Calculated properties

Fr3KCl4 [No. 65] / HSE06 hybrid DFT / enthalpy of formation: -1.98 eV per atom
MgZn2Se3 [No. 119] / HSE06 hybrid DFT / volume: 24.2 Å^3/atom
HfTi2Zn3 [No. 123] / MS-B86bl (remark: doubtful: it includes the strain energy of another functional's geometry) / enthalpy of formation: -0.22 eV per atom
La3ScO6 [No. 38], N_O (next to 2 Sc), 1/18 substitution / r2SCAN+D3(BJ)-ATM (remark: doubtful) / calculated widest gap in the density of states around EF: 2.088 eV